Simulation summary

[DFT-PBEsol] Ga2SSeTe (space group Cm) (remark: without LO-TO splitting): highest optical phonon frequency at Γ = 319 cm-1
[DFT-r2SCAN] RbK3Na2As2 (space group P3m1), -1% [11-20] uniaxial strain (remark: without LO-TO splitting): highest optical phonon frequency at Γ = 166 cm-1
[MACE-MPA-0 (machine-learned potential)] Ag2HgSiSe4 (space group Pmn21) (remark: without LO-TO splitting): highest optical phonon frequency at Γ = 372 cm-1
[DFT-r2SCAN] AgAlSnS4 (space group I-4), -0.8% (001) biaxial strain (remark: without LO-TO splitting): highest optical phonon frequency at Γ = 446 cm-1
[PET-OMat-S (machine-learned potential)] Mn2Co3In (space group Cmmm) (remark: without LO-TO splitting): highest optical phonon frequency at Γ = 300 cm-1
[DFT-PBEsol] InGaAl2N3As (space group Cm) (remark: without LO-TO splitting): highest optical phonon frequency at Γ = 626 cm-1
[DFT-r2SCAN] KInO2 (space group P63/mmc), +2% biaxial strain in the (11-20) plane, other dimensions held (remark: without LO-TO splitting): highest optical phonon frequency at Γ = 497 cm-1
[HSEsol] HfNi2Si2 (space group I4/mmm) (remark: without LO-TO splitting): highest optical phonon frequency at Γ = 523 cm-1
[MACE-MPA-0 (machine-learned potential)] MnRuBi4 (space group P2/m) (remark: not the ground state; without LO-TO splitting): highest optical phonon frequency at Γ = 182 cm-1
[DFT-r2SCAN] CsCl-type TiRu (remark: without LO-TO splitting): highest optical phonon frequency at Γ = 228 cm-1
[DFT-r2SCAN] Fr2CuBr5 (space group P4/mmm) (remark: without LO-TO splitting): highest optical phonon frequency at Γ = 233 cm-1
[DFT-r2SCAN] Zr6NiGa2 (space group P-62m), at 2 gigapascals (remark: without LO-TO splitting): highest optical phonon frequency at Γ = 225 cm-1